Simulation summary

Within PET-OMAD-S+D3(BJ) (machine-learned potential), AlAs2In3P2 in P1 is found to have an enthalpy of formation of -0.21 eV atom⁻¹.

Within GGA-PBEsol, a neutral missing B atom (v_B) in a sheet of boron nitride (with +1.6% equibiaxial in-plane strain applied to a 32-atom cell) is found to have a z_max − z_min of the atomic positions of 0.000 Å, an average outward breathing displacement of the defect's nearest neighbours of 0.118 Å and a maximum atomic displacement in the host lattice of 0.118 Å.

A freestanding sheet of NbScSe4 in P2/m (1 layer thick) was studied in LDA, where its N(E) within ~0.2 eV of EF equals 0.156 states/eV per atom.

Within GGA-PBE, a neutral La vacancy in LaIrGe3 in I4mm (25-atom cell) is found to have a N(E) within ~0.4 eV of EF of 0.359 states/eV per atom.

Within vdW-DF2, CrN4Ti3 in P4/mmm is found to have a N(E) within ~0.4 eV of EF of 0.427 states/eV per atom, a spin polarisation of the electronic states near the Fermi level of 2.62 % and a largest atomic spin magnetic moment of 2.462 Bohr magnetons.

Ge-site Bi (Bi_Ge) in alpha-quartz germanium dioxide (with 16.7% bismuth) was studied in GGA-PBE, where its net spin magnetization integrated over the cell equals 1 Bohr magnetons and its largest atomic spin magnetic moment equals 0.188 Bohr magnetons.

Within PET-OMat-S (machine-learned potential), As2GaIn3N2 in Fmm2 is found to have an enthalpy of formation of 0.03 eV atom⁻¹.

A sheet of BiSbTe3 in R3m (2 layers) was studied in HSE06, where its theoretical lowest direct band-gap energy E_dir equals 0.732 eV.

Within GGA-PBEsol, CoPdGeSi in P21 is found to have a volume of 13.0 Å³/atom.

a (11-20)-oriented AsGaInN surface in P3m1 (slab thickness = 5.7 Å) was studied in GGA-PBE, where its theoretical energy gap equals 0.42 eV.

Within GGA-PBEsol, a neutral missing N atom (v_N) (next to 4 Al and 2 Sc) in ordered Sc0.5Al0.5N in P4/mmm (32-atom simulation cell, with respect to the elemental phases) (remark: doubtful) is found to have a formation energy E_f of 3.35 eV.

Mg-site In (In_Mg) in MgN2Zr in R-3m (sublattice concentration 1/7) was studied in GGA-PBEsol, where its substitution energy E_sub equals 2.81 eV.